Calculated properties

DFT (r2SCAN) predicts that a neutral vacant titanium site (Va<sub>Ti</sub>) in YTi<sub>2</sub>Rh<sub>2</sub> (space group I4/mmm, no. 139) (25-atom cell) has a mean outward NN displacement Δr around the defect of 0.076 Å and a largest host-atom relaxation distance of 0.099 Å.